Simulation summary

We ran DFT (PBEsol) on Zn2Gd [Fd-3m] and found that its E_form is -0.36 eV per atom.
When CrRh₂ [Pnma] is calculated with hybrid DFT (HSE06), the E_form is 0.27 eV per atom.